DFT results

DFT-HSE06 gives Sn<sub>2</sub>O(PO<sub>4</sub>)<sub>2</sub> (Pnma) a calculated minimum vertical gap between the valence and conduction bands of 4.46 eV and a calculated fundamental gap including spin–orbit effects of 4.46 eV.

DFT-HSE06 predicts that Al<sub>4</sub>SiO<sub>8</sub> (C2/m) has a calculated minimum vertical gap between the valence and conduction bands of 6.68 eV. Experimentally, Al4SiO8 (mullite, Pbam) has a band gap of 7.7 eV (single crystal, 2:1-mullite).

DFT-HSE06 gives YAlO<sub>3</sub> (yttrium aluminum oxide) (Pnma) a calculated minimum vertical gap between the valence and conduction bands of 7.36 eV and a calculated fundamental gap including spin–orbit effects of 7.34 eV.

DFT-HSE06 predicts that Cd<sub>2</sub>ZnAs<sub>2</sub> (cadmium zinc arsenide) (I4<sub>1</sub>/acd) has a calculated minimum vertical gap between the valence and conduction bands of 0.42 eV.